Simulation summary

Ni3 Ta1 Ti1 (space group C2/m) was studied in r2SCAN meta-GGA, where its mean Bader basin volume (Ti) equals 9.4 Å³, its mean Bader basin volume (Ta) equals 14.1 Å³ and its mean Bader basin volume (Ni) equals 14.0 Å³. Al4 Y1 Zr1 (space group F-43m) was studied in r2SCAN meta-GGA, where its mean Bader basin volume (Y) equals 16.0 Å³, its mean Bader basin volume (Zr) equals 18.8 Å³ and its mean Bader basin volume (Al) equals 19.5 Å³. Within r2SCAN meta-GGA, CsK2CoH6 (space group R-3) is found to have a mean Bader basin volume (Cs) of 35.7 Å³, a mean Bader basin volume (K) of 21.3 Å³, a mean Bader basin volume (Co) of 12.8 Å³ and a mean Bader basin volume (H) of 10.5 Å³. MgPtNpO6 (space group P-31c) was studied in r2SCAN meta-GGA, where its mean Bader basin volume (Mg) equals 4.9 Å³, its mean Bader basin volume (Pt) equals 12.3 Å³, its mean Bader basin volume (Np) equals 13.8 Å³ and its mean Bader basin volume (O) equals 12.8 Å³. Within r2SCAN meta-GGA, Ba2 Ir2 Sn1 (space group C2/c) is found to have a mean Bader basin volume (Ba) of 26.3 Å³, a mean Bader basin volume (Ir) of 28.0 Å³ and a mean Bader basin volume (Sn) of 26.8 Å³. Within r2SCAN meta-GGA, K2 Mo3 O12 Th1 (space group C2/c) is found to have a mean Bader basin volume (K) of 19.2 Å³, a mean Bader basin volume (Th) of 17.1 Å³, a mean Bader basin volume (Mo) of 10.2 Å³ and a mean Bader basin volume (O) of 16.0 Å³. Within r²SCAN+rVV10, CsKSnTeSe2 (space group P-1) is found to have a mean Bader basin volume (Cs) of 40.2 Å³, a mean Bader basin volume (K) of 23.3 Å³, a mean Bader basin volume (Sn) of 23.2 Å³, a mean Bader basin volume (Te) of 49.0 Å³ and a mean Bader basin volume (Se) of 46.4 Å³. Within r2SCAN meta-GGA, Mo3 Nb4 Ti1 (space group Pmmm) is found to have a mean Bader basin volume (Ti) of 11.7 Å³, a mean Bader basin volume (Nb) of 16.5 Å³ and a mean Bader basin volume (Mo) of 19.0 Å³. Hf1 Pd2 Si2 (space group I4/mmm) was studied in r2SCAN meta-GGA, where its mean Bader basin volume (Hf) equals 14.7 Å³, its mean Bader basin volume (Pd) equals 17.2 Å³ and its mean Bader basin volume (Si) equals 14.4 Å³. Within r2SCAN meta-GGA, B2 Ge1 Ru5 Y2 (space group P4/mbm) is found to have a mean Bader basin volume (Y) of 12.7 Å³, a mean Bader basin volume (Ru) of 16.6 Å³, a mean Bader basin volume (Ge) of 14.7 Å³ and a mean Bader basin volume (B) of 8.2 Å³. Within r2SCAN meta-GGA, Co1 Pt3 Si4 Y2 (space group P-4m2) is found to have a mean Bader basin volume (Y) of 14.7 Å³, a mean Bader basin volume (Co) of 14.1 Å³, a mean Bader basin volume (Pt) of 24.9 Å³ and a mean Bader basin volume (Si) of 12.1 Å³. MnP-type ruthenium monophosphide was studied in r2SCAN meta-GGA, where its mean Bader basin volume (Ru) equals 13.8 Å³ and its mean Bader basin volume (P) equals 13.2 Å³.